{"compound": "gas-phase formation of Pt(CH3O)2(CO)2 and HCl from Pt(CH3O)Cl(CO)2 and CH3OH by protonolysis", "method": "r²SCAN-D4//ωB97X-D3(BJ)", "remark": "the same calculation in ωB97M-V missed its lab check on activation energies; a lower saddle may exist", "singlet TS enthalpy at 298 K with respect to the isolated reactants (step 1 of 2) [kJ mol⁻¹]": 41.7}
{"compound": "gas-phase ligand exchange between RuOF4 and AlI3 to form RuOF3I and AlFI2", "method": "ωB97M-V//ωB97X-D3(BJ)", "remark": "not checked against measurements", "singlet TS enthalpy at 298 K with respect to the isolated reactants (step 2 of 2) [kJ mol⁻¹]": -113.4}
{"compound": "gas-phase formation of Pt(CH2CHCH2)I and CH3CHCH2 from Pt(CH2CHCH2)2 and HI by protonolysis", "method": "CCSD(T)//ωB97X-D3(BJ)", "remark": "the same calculation in ωB97M-V missed its lab check on activation energies; its basis overbinds saddles with such heavy atoms, so the barrier is probably too low", "singlet TS enthalpy at 298 K with respect to the isolated reactants (step 1 of 2) [kJ mol⁻¹]": 18.9}
{"compound": "gas-phase ligand exchange Pt(MeCp)(CH3)3 + Al(C2H5)3 → Pt(C2H5)(MeCp)(CH3)2 + Al(C2H5)2(CH3)", "method": "PW6B95-D3(BJ)//ωB97X-D3(BJ)", "remark": "not checked against measurements; a run didn't converge; a lower saddle may exist", "singlet TS enthalpy at 298 K with respect to the isolated reactants (step 2 of 2) [kJ mol⁻¹]": 47.6}